pentatitanium trisilicide in P63/mcm, magnesium dopant on a silicon site, element-rich limits at μi = μi(pure element) or where a vacancy formation energy reaches zero, other compounds neglected / PBEsol on r²SCAN geometries (remark: not checked against measurements) / solution energy of Mg under Ti-rich conditions, relative to bulk Mg 1.50 eV / solution energy of Mg under Si-rich conditions, relative to bulk Mg 3.74 eV
elementary step TiBr4(ads) + SiI3(ads) → TiBr3(ads) + SiBrI3(ads) on Si-terminated C49 TiSi2(021) (a < c < b axis setting) / optB88-vdW//rev-vdW-DF2 (remark: this method puts whole depositions too far uphill; an adsorbed state has a lower form, perhaps behind a barrier; the surface itself rearranges; an adsorbate has partly split) / ΔrE for separately adsorbed species 0.17 eV
amorphous form of InGaZnO4, Ga atom (neighbours O at 1.88, 1.92, 1.97 and 2.05 Å; H at 1.63 Å; nearest metal Zn at 2.97 Å; 1.63 Å from the defect) at an O vacancy with one H 4.1 Å away (charge -1; as H on metal; the missing O was bonded to 2 Ga and 1 Zn; the metals nearest to the vacant site are In at 2.0 Å, In at 2.1 Å, In at 2.4 Å, Ga at 2.8 Å and Ga at 3.5 Å) / LAK ΔSCF on r²SCAN geometries (remark: not checked against measurements; a learned potential made the glass; it may ionize in a larger cell; metals trap two of the electrons, and in HSE06 such forms are almost never as stable as charge +1; without the cell's charged background, about 0.2 eV higher per unit of positive charge) / Ga 2p binding energy relative to the average for gallium in the defect-free film -0.48 eV
a-InGaZnO (In:Ga:Zn = 2:3:1), Zn atom (neighbours O at 1.88, 1.90, 1.94 and 2.31 Å; nearest metal In at 3.09 Å), non-defective cell, melt-quench realization 5 / LAK ΔSCF on r²SCAN geometries (remark: not checked against measurements; a learned potential made the glass) / Zn 2p binding energy relative to the average for zinc in the defect-free film 0.33 eV
gaseous BCl3(PH3), name: trichloro(phosphine)boron / binary-encounter-Bethe (BEB) theory on G0W0 levels//ωB97X-D3(BJ) (remark: not checked against measurements) / ⟨σ_ion v⟩ for Maxwellian electrons at kT_e = 2 eV 4e-16 m³/s / ⟨σ_ion v⟩ for Maxwellian electrons at kT_e = 3 eV 3.6e-15 m³/s / ⟨σ_ion v⟩ for Maxwellian electrons at kT_e = 5 eV 2.4e-14 m³/s / ⟨σ_ion v⟩ for Maxwellian electrons at kT_e = 10 eV 1.3e-13 m³/s
magnesium aluminate spinel, ruthenium dopant on a magnesium site / HSE (remark: less sure for a partly filled d or f shell; the host's gap may be too narrow) / (+2/+1) defect level above the top of the valence band 2.40 eV / (+2/+1) defect level below the bottom of the conduction band 4.78 eV / (+1/0) defect level above the top of the valence band 3.28 eV / (+1/0) defect level below the bottom of the conduction band 3.91 eV / (0/−1) defect level above the top of the valence band 5.40 eV / (0/−1) defect level below the bottom of the conduction band 1.79 eV
polar orthorhombic (Pca21) Hf0.25Zr0.75O2 with Mg on 6.25% of the cation sites and compensating vacancies on 3.12% of the O sites, stress-free, one quasi-random Zr23Hf7Mg2O62 cell, single domain, axis 1 the long one and 3 along the polarization as counted from fluorite / r²SCAN+rVV10 (remark: not checked against measurements) / piezoelectric coefficient e33 -0.77 C/m2 / piezoelectric coefficient e31 -0.55 C/m2 / piezoelectric coefficient e32 -1.20 C/m2 / piezoelectric coefficient e15 0.01 C/m2 / piezoelectric coefficient e24 0.73 C/m2
clean (10-10) surface of GaN, C atom (in C4H13N2Si; bonded to 3 H and N; C-N 1.49 Å; one of 2 alike) of reacted SiH(NMe2)3 (split into C4H13N2Si (on Ga and N) and C2H6N (on Ga)), surface coverage 1.01 nm⁻² / r²SCAN+rVV10 (remark: other products may be lower) / bonded C–H distance 1.09 Å / perpendicular height above the outermost heavy atom of the adsorbate-free substrate 2.7 Å
Ba-doped polar orthorhombic Hf0.5Zr0.5O2 (Pca2₁) with Ba on 6.25% of cation sites and charge-compensating vacancies on 3.12% of O sites, (001) film, equibiaxial strain 0%, one SQS realization, cell contents Hf15Zr15Ba2O62 / r²SCAN+rVV10 / mean Bader charge on Ba atoms 1.53 e / mean Bader charge on Hf atoms 2.72 e / mean Bader charge on Zr atoms 2.67 e / mean Bader charge on O atoms -1.35 e
model 3 of the SiO2/Si(001) interface, Si atom (bonded to 1 H at 1.48 Å and 3 Si at 2.32 to 2.33 Å; bonded to the added H; 2.1 Å into the Si from the interface) at a Si vacancy with added 2 H (charge -1; spin moment 1 μB; 3.4 Å into the Si from the interface) in a stack / HSE06 ΔSCF (remark: atoms' shifts narrowly missed their lab check; one small model of the interface; the mean of any spin-split line; the frozen core made Si's shifts 12% too large in test molecules) / Si 2p core-level shift relative to the mean binding energy inside defect-free Si -0.55 eV
amorphous Ga-Zn oxide (Ga:Zn = 1:5), Zn atom (neighbours O at 1.95 and 2.00 Å; H at 1.64 Å; nearest metal Ga at 3.08 Å; 1.64 Å from the defect) at an O vacancy holding one H (charge 0; as H on metal; the missing O was bonded to 4 Zn; nearest metals Zn at 1.9 Å, Zn at 2.0 Å, Zn at 2.1 Å, Zn at 2.4 Å and Zn at 3.6 Å) / LAK on r²SCAN geometries (remark: not checked against measurements; a learned potential made the glass; the isotropic part lacks core polarization; this form is never the stable one in HSE06) / isotropic ⁶⁷Zn hyperfine coupling constant -16.9 MHz / principal ⁶⁷Zn HFCC (smallest in magnitude) -13.2 MHz / intermediate-magnitude principal value of the ⁶⁷Zn hyperfine tensor -18.0 MHz / ⁶⁷Zn hyperfine principal value (largest in magnitude) -19.4 MHz
a-InGaZnO (In:Ga:Zn = 2:1:1), Zn atom (bonded to 4 O; 3.47 Å from the defect) at interstitial H (charge -1; as H on metal; nearest metals In at 1.8 Å, In at 1.9 Å, Zn at 2.7 Å, Zn at 3.0 Å and In at 3.2 Å) / r²SCAN (remark: not checked against measurements; a learned potential made the glass; usually not the lowest form at this charge; without the cell's charged background, about 0.2 eV higher per unit of positive charge; with the core hole its sign may differ) / initial-state Zn 1s core-level shift (CLS) from the mean Zn binding energy in the defect-free film -0.18 eV / Zn 1s BE shift (initial state only, same atom, defective minus pristine) -0.67 eV
oxygen at an interstitial site near the junction of orthorhombic-phase Hf0.5Zr0.5O2(100) and amorphous Al2O3, 4.7 Å into the orthorhombic Hf0.5Zr0.5O2 from interface 2, bonded to 1 Hf + 2 Zr at charge 0, bonded to 2 Hf + 2 Zr at charge -2 / HSE (remark: one site in one model; a metastable level; the defect moves or rebonds away from this site; its depth differs with its charge; this method missed its lab check) / trap energy ET − EV for the -1/-2 transition, with respect to the a-Al2O3 valence band 1.57 eV / conduction band minimum of amorphous Al2O3 minus the (-1/-2) charge transition level 3.87 eV
the gas-phase dissociative ionization e⁻ + ScCl3(NMe3) → ScCl2(NMe3)⁺ + Cl + 2 e⁻ / r²SCAN-D4//ωB97X-D3(BJ) (remark: not checked against measurements) / thermochemical threshold Eth(0 K) 11.24 eV
antipolar o-Hf0.5Zr0.5O2 (Pbca) with 6.25% Er cation substitution compensated by 1.56% vacancies on the O sublattice, film constrained in plane to the (111) net of the polar phase, biaxially strained by 0%, own lowest-energy orientation, alloy modeled by one Hf15Zr15Er2O63 SQS / r²SCAN+rVV10 / mean Bader charge on Er atoms 2.20 e / mean Bader charge on Hf atoms 2.73 e / mean Bader charge on Zr atoms 2.69 e / mean Bader charge on O atoms -1.36 e
a-In-Zn-O (cation ratio In:Zn = 1:5), O atom (neighbours Zn at 2.02 Å (which has 3 O), Zn at 2.05 Å (4 O), Zn at 2.08 Å (4 O), Zn at 2.11 Å (4 O), Zn at 2.17 Å (4 O); 2.75 Å from the defect) at an O vacancy (charge 0; the missing O was bonded to 4 Zn; nearest metals Zn at 1.7 Å, Zn at 1.8 Å, Zn at 1.9 Å, Zn at 2.1 Å and Zn at 3.2 Å) / r²SCAN ΔSCF (remark: not checked against measurements; a learned potential made the glass; it may ionize in a larger cell) / O 1s binding energy relative to the average for oxygen in the defect-free film 0.15 eV
surface formed by adsorbing HCl on bare rutile GeO2(110) at an areal density of 3.7 nm⁻², reaction HCl(g) → HCl(surface, split or whole), 1.07 nm² surface cell / HSE06//r²SCAN+rVV10 (remark: not checked against measurements; sensitive to the slab's thickness) / coverage-averaged reaction energy, 0 → this coverage -1.27 eV / mean differential reaction energy over the coverage step from 2.8 per nm² to this coverage -0.69 eV
Si(100)-(2×1) slab with one OH at the same end of every dimer in a row and one H at the opposite end, C atom (in a molecule with no bond to the surface; bonded to 3 F and C) of intact adsorbed CF3COOH, surface coverage 0.85 nm⁻² / r²SCAN on r²SCAN+rVV10 geometries (remark: the surface is metastable, as it has a lower form; at best metastable, as a reacted form is lower) / C Bader charge (ground state) 1.90 e
CoSi2 in Fm-3m, Ni migration by the vacancy mechanism, starting from Ni on Si's site and a vacancy of Si, whose lowest pair has Ni moved to Co's site / RPBE on r²SCAN geometries (remark: the same calculation in r2SCAN missed its lab check; an upper bound; a lower path may be missing) / Q at fixed vacancy concentration 1.27 eV
wurtzite aluminum nitride in P63mc, pair made of a hafnium dopant on an aluminum site and a silicon dopant on an aluminum site, q = -1, S = 1/2, approximate Cs symmetry / DD-PBE0 on HSE06 geometries / N↑ − N↓ summed over all Al atoms 0.20 electrons / N↑ − N↓ summed over all Hf atoms 0.37 electrons / N↑ − N↓ summed over all N atoms 0.27 electrons / N↑ − N↓ summed over all Si atoms 0.16 electrons
CdTe (F-43m) with I on 3.12% of the Te sites (4.5×10²⁰ cm⁻³), periodic array of neutral dopants, at the undoped r2SCAN+rVV10 lattice, no spin-orbit coupling / r²SCAN (remark: not checked against measurements; the sampled k-points may miss some valleys) / penetration of the Fermi level into the conduction band 0.991 eV
reaction RuCp2* + H* → Ru(Cp)* + CpH* on Al/Ru-terminated RuAl(110) / r²SCAN+rVV10//rev-vdW-DF2 (remark: this method puts whole depositions too far uphill; the slab's lower magnetic state isn't used) / ΔrE for separately adsorbed species -1.57 eV
gas-phase protolysis Cu(iPr-amd) + HN(CH3)2 → Cu(N(CH3)2) + HiPr-amd, HiPr-amd: N,N'-diisopropylacetamidine, iPr-amd: N,N'-diisopropylacetamidinate / ωB97M-V//ωB97X-D3(BJ) (remark: this method missed its lab check on activation energies; the saddle lies below the separated products) / ΔH‡ (298 K, singlet path, vs. separated reactants) -80.5 kJ mol⁻¹
a-In-Zn-O (cation ratio In:Zn = 1:3), Zn atom (bonded to 4 O; 2.78 Å from the defect) at an O vacancy (charge +2; the missing O was bonded to 1 In and 3 Zn; nearest metals Zn at 2.1 Å, Zn at 2.1 Å, In at 2.5 Å, Zn at 2.8 Å and In at 3.3 Å) / HSE06 on r²SCAN geometries (remark: such values missed their lab check; a learned potential made the glass) / nuclear quadrupole coupling constant C_Q of ⁶⁷Zn 34.0 MHz
Ge on Hf's site near the interface of monoclinic HfO2(001) on amorphous SiO2, site bonded to 7 O atoms, 0.5 Å on the monoclinic HfO2 side of interface 2 / r²SCAN (remark: one site in one model; shallow levels aren't counted) / stable charge state with the Fermi level at the VBM of monoclinic HfO2 2 e / stable charge state at EF = E_CBM of monoclinic HfO2 -2 e
zinc-blende silicon carbide, iron dopant on a silicon site, +2 charge state with 2 unpaired e⁻ / r²SCAN / Fe off-centering distance d_off 0.00 Å
Ni interstitial in a-Si4O5N2, charge state 0, averaged over the lowest-energy site in each cell / r²SCAN (remark: not checked against measurements; a learned potential made the glass) / insertion energy relative to bulk Ni 1.31 eV / solution energy relative to a free Ni atom -3.28 eV
zirconium carbide in Fm-3m, Ir dissolved, element-rich limits at μi = μi(pure element) or where a vacancy formation energy reaches zero, other compounds neglected / RPBE on r²SCAN geometries (remark: the same calculation in r2SCAN missed its lab check) / activation energy for C-vacancy-mediated diffusion at equilibrium under Zr-rich conditions, referenced to the most stable site 2.58 eV / Q (V_C mechanism, equilibrium, C-rich, from the most stable site) 5.21 eV
HfO2 in Pca21, Y on Hf's site next to Zr on Hf's site, charge 0, spin 1/2, about C1 symmetry, nucleus: O with 3 Hf at 2.05 to 2.15 Å, 2.7 Å from the atom with the most spin / HSE (remark: the electron may be partly the host's own) / isotropic ¹⁷O hyperfine constant A_iso -5.50 MHz / electron–nuclear dipolar coupling constant T for ¹⁷O (A∥ = A_iso + 2T) -6.55 MHz / eQV_zz/h at the ¹⁷O nucleus 1.12 MHz / η_EFG 0.62 / atomic spin population (Voronoi partitioning) 0.036 electrons / s contribution to the site's PAW-sphere spin magnetisation 0.001 electrons
the reaction CH2CHCH2* → CH2CHCH* + H* on Ir(100) / harmonic transition-state theory on rev-vdW-DF2 (remark: this method missed its lab check on barriers) / decadic logarithm of the forward rate coefficient in s⁻¹ at 200 °C 10.9 / decadic logarithm of the forward rate coefficient in s⁻¹ at 300 °C 11.3 / decadic logarithm of the forward rate coefficient in s⁻¹ at 400 °C 11.6 / base-10 logarithm of the per-site reverse rate constant in s⁻¹ at 300 °C and unit coverages 6.8
gas-phase ligand exchange NiCp(NO) + Al(CH3)3 → Ni(CH3)(NO) + Al(CH3)2Cp / ωB97M-V//ωB97X-D3(BJ) (remark: not checked against measurements; spin-contaminated) / 298 K reaction enthalpy 135.4 kJ mol⁻¹ / Gibbs free energy of reaction at 100 °C and 1 bar 123.5 kJ mol⁻¹ / Gibbs free energy of reaction at 200 °C and 1 bar 120.5 kJ mol⁻¹ / Gibbs free energy of reaction at 300 °C and 1 bar 117.4 kJ mol⁻¹ / Gibbs free energy of reaction at 400 °C and 1 bar 114.3 kJ mol⁻¹
bixbyite indium oxide in Ia-3, carbon dopant on an oxygen site, total magnetic moment 1 μB for q = +5 and 0 μB for q = +4, metastable configuration at q = +4 / HSE (remark: it has rearranged away from the named sites; one charge is never the lowest (negative U); the same atoms are lower as another defect; an unsure charge correction; from an extrapolated curve; such values missed their lab check) / relaxation energy in charge state +4, from the equilibrium geometry of charge state +5 0.58 eV / SHR in charge state +4, from the geometry of charge state +5 28